DFT results

Within r2SCAN+U+rVV10, α-Sr2CrO4 is found to have a theoretical density of 5.35 g/cm3 and an energy above the convex hull of competing phases of -16 meV atom⁻¹.
Within r2SCAN+rVV10, Be2AlCN (R3m) is found to have a theoretical density of 2.77 g/cm3, an energy above the convex hull of competing phases of 147 meV atom⁻¹ and a cohesive energy of 5.51 eV atom⁻¹.
Eu2Rh3Ir (P63/mmc) was studied in r2SCAN, where its theoretical density equals 12.23 g/cm3, its cohesive energy equals 5.14 eV atom⁻¹ and its electronic density of states at the Fermi level N(EF) equals 1.46 per eV per atom.
Lu3Pt3AlSi2 (P-62m) was studied in r2SCAN, where its theoretical density equals 12.54 g/cm3, its energy above the convex hull of competing phases equals 52 meV atom⁻¹, its cohesive energy equals 5.98 eV atom⁻¹ and its electronic density of states at the Fermi level N(EF) equals 0.37 per eV per atom.